Calculated properties

[r2SCAN] YbNi2Zn3 (P6/mmm): shortest Ni–Zn distance = 2.47 Å, shortest Yb–Ni distance = 2.97 Å
[r2SCAN] AgCu4Sc5 (P4/mmm): shortest Sc–Cu distance = 2.80 Å, shortest Sc–Ag distance = 2.95 Å
[r2SCAN] TcRa3O6 (C2/m): shortest Tc–O distance = 1.87 Å, shortest Ra–O distance = 2.65 Å
[r2SCAN] SnIn5Mg6 (Cmmm): shortest Mg–In distance = 3.15 Å, shortest Mg–Sn distance = 3.16 Å
[r2SCAN] SnAg2Ca2 (P4/mbm): NN Ag–Ag separation = 2.71 Å, shortest Ca–Ag distance = 2.99 Å, shortest Ag–Sn distance = 3.09 Å
[r2SCAN] SnNbHfC (P-3m1): shortest Nb–C distance = 2.21 Å, shortest Hf–C distance = 2.27 Å, shortest Nb–Sn distance = 2.98 Å
[r2SCAN+U] K2ZnMnF6 (Fm-3m): shortest Zn–F distance = 2.02 Å, shortest Mn–F distance = 2.10 Å, shortest K–F distance = 2.91 Å
[r2SCAN+rVV10] TlIn2UCl8 (P2/m): shortest U–Cl distance = 2.51 Å, shortest In–Cl distance = 2.80 Å, shortest Tl–Cl distance = 3.19 Å